- FeAgS2 (I-4): LDA (remark: doubtful: the gap is so narrow that the bands may be crossed or inverted) calculated minimum direct band gap 0.354 eV